Task: estimate the r2SCAN meta-GGA result for Sc2MgZn2 in P4/mbm.
Answer: visible light transmittance of a 10 nm film 31 %, width of the hyperbolic frequency range 0.00 eV and average interband ε₂ between 800 and 2500 nm 41

Q: What does r2SCAN meta-GGA give for La5ON4 in Immm?
A: The visible light transmittance of a 10 nm film is 72 %, the width of the hyperbolic frequency range is 0.00 eV and the average interband ε₂ between 800 and 2500 nm is 1.0.

Task: estimate the r2SCAN meta-GGA result for K3Tl2O4 in C2/c.
Answer: visible light transmittance of a 10 nm film 90 %, width of the hyperbolic frequency range 0.67 eV and average interband ε₂ between 800 and 2500 nm 0.37

Task: estimate the r2SCAN+rVV10 result for La3Te5 in P63/mcm.
Answer: visible light transmittance of a 10 nm film 45 %, width of the hyperbolic frequency range 0.95 eV and average interband ε₂ between 800 and 2500 nm 0.43

Task: estimate the r2SCAN meta-GGA result for CaYPt in Pnma.
Answer: visible light transmittance of a 10 nm film 42 %, width of the hyperbolic frequency range 0.00 eV and average interband ε₂ between 800 and 2500 nm 28

Q: What does r2SCAN+rVV10 give for Ba5LaS6 in C2/m?
A: The visible light transmittance of a 10 nm film is 96 %, the width of the hyperbolic frequency range is 0.00 eV and the average interband ε₂ between 800 and 2500 nm is 0.35.

Q: What does r2SCAN meta-GGA give for Ba3LaBi2O9 in P-3m1?
A: The visible light transmittance of a 10 nm film is 77 %, the width of the hyperbolic frequency range is 0.37 eV and the average interband ε₂ between 800 and 2500 nm is 0.09.

Task: estimate the r2SCAN meta-GGA result for La4AuO7 in C2/m.
Answer: visible light transmittance of a 10 nm film 94 %, width of the hyperbolic frequency range 1.36 eV and average interband ε₂ between 800 and 2500 nm 0.00

Q: What does r2SCAN meta-GGA give for calcium-intercalated graphite (CaC6)?
A: The visible light transmittance of a 10 nm film is 76 %, the width of the hyperbolic frequency range is 0.94 eV and the average interband ε₂ between 800 and 2500 nm is 6.4.

Q: What does r2SCAN meta-GGA give for Ba2Au2Ge in C2/m?
A: The visible light transmittance of a 10 nm film is 41 %, the width of the hyperbolic frequency range is 0.00 eV and the average interband ε₂ between 800 and 2500 nm is 26.

Q: What does r2SCAN meta-GGA give for SrY4S5 in C2/m?
A: The visible light transmittance of a 10 nm film is 79 %, the width of the hyperbolic frequency range is 0.10 eV and the average interband ε₂ between 800 and 2500 nm is 24.

Q: What does r2SCAN meta-GGA give for BaCaAu2Ga2 in P-3m1?
A: The visible light transmittance of a 10 nm film is 27 %, the width of the hyperbolic frequency range is 0.01 eV and the average interband ε₂ between 800 and 2500 nm is 18.

Q: What does r2SCAN meta-GGA give for Sc3Hf5N8 in R-3m?
A: The visible light transmittance of a 10 nm film is 83 %, the width of the hyperbolic frequency range is 0.00 eV and the average interband ε₂ between 800 and 2500 nm is 5.1.